DFT results

Sc3GaO6 [Cmc21], Al substituting for Ga, 1 in 4
functional: r2SCAN
a: 8.281 Å
lattice parameter b: 10.41 Å
unit-cell parameter c: 5.104 Å
average distance from the dopant site to its 4 nearest neighbors: 1.767 Å
change in average atomic volume: -0.369 %

tetragonal LaAg<sub>6</sub>Al<sub>2</sub> [P4/mmm, No. 123]
functional: r2SCAN
a: 4.548 Å
unit-cell parameter c: 8.584 Å